Simulation summary

Compound & Case & Functional & Remark & E(Al in the given layer) − E(Al at the film center) [eV per Al] \\
\hline
substrate-free HfO$_{2}$ film 6 cation layers thick, cut parallel to the ($\bar{1}$11) plane of the monoclinic P21/c crystal & clean surfaces, 2 Al substituting for Hf and 1 O vacancy per 44 Å² cell, dopants in the surface cation layer & PBEsol on r²SCAN+rVV10 geometries & the same calculation in r2SCAN+rVV10 missed its lab check & -0.608 \\